DFT-PBEsol predicts that the AlCu (110) surface in P4/mmm, #123 (7.9 Å thick) has a work function of 4.51 eV.
DFT-PBE predicts that the (11-20) surface of InTiAs2 in P3m1 (4.2 Å film) has a density of states within about 0.2 eV of the Fermi level of 0.743 states/eV per atom.
PBE+D4 gives LuOBiS2 in P4/nmm, #129 a computed smallest direct gap of 0.810 eV.
DFT-PBE predicts that the TiTaSi4 (110) surface in C2/m, #12 (10.3 Å thick) has a work function of 3.66 eV.
DFT-PBEsol predicts that V_O⁰ (site 1 of 3) in NaLiTaNbO6 in C2, #5 (30-atom host supercell, chemical potentials taken from the elemental phases) has a defect formation energy of 5.89 eV.
PBEsol+D3 gives a free-standing 2D crystal of Sn3SSe5 in Cm, #8 (N = 2 layers) (remark: doubtful) an ionization potential of 5.84 eV.
PBEsol+D3 gives a free-standing 2D crystal of BiSbS3 in C2/m, #12 (1L) an ionization potential of 5.87 eV.
DFT-PBEsol predicts that the TiGeO4 (010) surface in Cmmm, #65 (9.6 Å thick) has a surface energy of 1.14 J/m².
DFT-PBEsol gives ordered W0.6Mo0.4 in Fmmm, #69 a density of states within about 0.4 eV of the Fermi level of 0.568 states/eV per atom.
PW91 predicts that the (001) surface of galena (PbS) in Fm-3m (14.8 Å film) has a computed smallest direct gap of 0.759 eV. Experiment gives bulk PbS (rocksalt, Fm-3m) a smallest direct gap of 0.41 eV (300 K).
DFT (LDA) gives P substituting for Se (site 2 of 3) in HgZnSSe in P3m1 (1 in 9) a computed gap between filled and empty levels of 0.000 eV.
MACE-MPA-0 (machine-learned potential) gives BaNbSbO6 in P312, #149 an elastic Debye temperature of 348.6 K.
DFT-PBEsol gives the (100) surface of NbGa3 in I4/mmm (3.8 Å film) a mean distance to the nearest neighbour of 2.586 Å, a distance between the film's outermost nuclei of 2.171 Å and a shortest distance between two atoms of 2.556 Å.
PW91 gives a free-standing 2D crystal of HfSnS4 in C2/m, #12 (N = 2 layers) a computed smallest direct gap of 0.867 eV.
PBE0@PBE gives the wurtzite SnC (11-20) surface (H-terminated 7.1 Å slab) a computed smallest direct gap of 4.300 eV.
PET-OMat-S (machine-learned potential) gives the AgPdAl2 (110) surface in Fm-3m, #225 (8.9 Å thick) a surface energy of 0.72 J/m².
DFT (LDA) gives a free-standing 2D crystal of GaB3N3As in Cm, #8 (1L) (remark: doubtful) an electron affinity of 3.29 eV.
DFT-PBE gives the (10-10) surface of wurtzite GaAs in P63mc (6.9 Å film) an electron affinity of 3.85 eV. Measurements on GaAs (F-43m) find an electron affinity of 4.07 eV (300 K).
Tersoff (force field) gives the zinc blende GaN (110) surface (8.0 Å thick) a surface energy of 2.06 J/m².
SevenNet-0 (machine-learned potential) gives Sr_Ba in tetragonal BaO2 (1 out of 8) a substitution energy of 0.16 eV.
DFT (LDA) predicts that the ZrSi2 (001) surface in Cmcm, #63 (5.5 Å thick) has a computed band gap of 0.00 eV. In the lab, bulk ZrSi2 (Cmcm) shows a band gap of 0 eV (metallic, no gap).
SevenNet-l3i5 (machine-learned potential) gives Sc2CuAl in Fm-3m, #225 a volume of 18.7 Å³ per atom.
PW91 predicts that MnPd2Li in Fm-3m, #225 (remark: doubtful: it includes the strain energy of another functional's geometry) has an energy of formation of -0.32 eV per atom.
PW91 gives the (11-20) surface of GaAlNAs in P3m1 (5.4 Å film) an electron affinity of 4.54 eV.